Computed values

Within MACE-MPA-0 (machine-learned potential), ordered PtGe0.5Si0.5 [Pmc21, no. 26] ((001) biaxial strain, ε = -3%) is found to have a V/N of 15.6 Å³/atom.
Within PBEsol, cadmium zinc tin oxide (CdZnSnO4) [Imma, no. 74] ((010) biaxial strain, ε = +0.8%) is found to have a unit-cell parameter a of 6.221 Å, a b-axis lattice constant of 6.373 Å, a c lattice constant of 9.142 Å, a crystal density of 6.606 g/cm^3, an average nearest-neighbor distance ⟨dNN⟩ of 2.063 Å and a minimum first-shell coordination distance d_min of O of 1.977 Å.
A 2D sheet of ordered W0.5Mo0.5O3 was studied in WC, where its me* equals 0.54 m_0.
Within r2SCAN, Ni4SiO7 [P63, no. 173] is found to have a net spin moment of 0.00 μ_B/atom.